DFT results

Crystal & Symmetry & System & Functional & Static dielectric constant κ \\
\hline
chalcopyrite magnesium silicon arsenide & I$\bar{4}$2d, no. 122 & under 1 GPa pressure & r2SCAN+D3(BJ)-ATM & 11 \\
AlAsO4 & F-43m & - & GGA-PBEsol & 4 \\